Simulation summary

## titanium diantimonide (TiSb2) (space group I4/mcm, no. 140), biaxially strained by +0.5% in the (001) plane
DFT-PBEsol results
strain component in the direction normal to (001): -0.413 %